Simulation summary

crystal; space group; method; result
tetragonal CuY2Zn; P4/mmm, no. 123; MACE-MPA-0 (machine-learned potential); volume per atom 22.1 Å3/atom
NbMoGe2Si2; Amm2; GGA-PBEsol; enthalpy of formation -0.42 eV atom⁻¹
hexagonal InSn2Ti6; P-62m, no. 189; HSE06 hybrid DFT; calculated energy band gap 0.00 eV
orthorhombic BeS2Te2Zn3; Amm2, no. 38; GGA-PBEsol; K_0 64 GPa